DFT results

zinc-blende GaN (F4̄3m) by hybrid DFT (HSE06) -> magnetization M 0.00 μB per atom
potassium cerium fluoride (K₂CeF₆) (P6̄2m) by r2SCAN+rVV10 -> calculated density 4.13 g/cm^3, energy relative to competing phases -60 meV per atom, cohesive energy E_c 4.97 eV atom⁻¹
rubidium bismuth fluoride (Rb₂BiF₅) (P4mm) by DFT (r2SCAN) -> formation enthalpy -2.70 eV atom⁻¹
indium chloride (InCl₃) (C2/m) by rev-vdW-DF2 -> calculated electronic band gap 3.24 eV